HSE06 run on monoclinic HfO2 in P21/c, F on O's site next to a vacancy of O, on the O site with 3 Hf neighbours at a mean 2.08 Å and the O site with 3 Hf neighbours at a mean 2.08 Å, net spin 1 μB at charge +2 and 0 μB at charge +1, in a metastable form at charge +1 (remark: the pair isn't bound at some charges; such energies were too low in their lab check) finished: vertical emission energy if radiative (electron capture at charge +2) = 0.76 eV, vertical photoionization energy (electron release from charge +1) = 2.89 eV